Calculated properties

DFT (PBEsol) run on tetragonal MoSi2 in I4/mmm, S_Si center (remark: not checked against measurements) finished: formation energy relative to the most stable S site in the extreme Mo-rich limit, where a native defect has zero formation energy = 0.00 eV, formation energy relative to the most stable S site in the extreme Si-rich limit, where a native defect has zero formation energy = 1.09 eV, defect formation energy relative to the lowest-energy S site, with chemical potentials halfway between their extremes = 0.00 eV
DFT (PBEsol) run on cubic ScAl3 in Pm-3m, S_i center (remark: not checked against measurements; a host atom left its site as it relaxed; may not be converged with the cell's size) finished: formation energy relative to the most stable S site in the extreme Al-rich limit, where a native defect has zero formation energy = 1.87 eV, formation energy relative to the most stable S site in the extreme Sc-rich limit, where a native defect has zero formation energy = 2.19 eV, defect formation energy relative to the lowest-energy S site, with chemical potentials halfway between their extremes = 1.77 eV
RPBE run on cubic CoSi2 in Fm-3m, S_i center (remark: not checked against measurements) finished: formation energy relative to the most stable S site in the extreme Co-rich limit, where a native defect has zero formation energy = 2.71 eV, formation energy relative to the most stable S site in the extreme Si-rich limit, where a native defect has zero formation energy = 2.95 eV, defect formation energy relative to the lowest-energy S site, with chemical potentials halfway between their extremes = 2.49 eV
DFT (PBEsol) run on cubic Ir in Fm-3m, S_Ir center (remark: not checked against measurements) finished: formation energy relative to the most stable S site = 0.00 eV